crystal	system	functional	remark	mean ICOHP of the intact back bonds to C before the modification (surface C bonded to 1 O of the added atoms) [eV]	mean ICOHP of the intact back bonds to C after the modification (surface C bonded to 1 O of the added atoms) [eV]
O/diamond(100), coverage 4.0 O nm⁻², adsorbed on the clean 2×1 reconstruction with symmetric dimers	1.01 nm² supercell	r2SCAN+rVV10	a rebuilt layer, which a real surface needn't reach; from a provisional projection; its electronic state is in doubt; r2SCAN+rVV10's magnetism here may be an artefact	-11.31	-10.75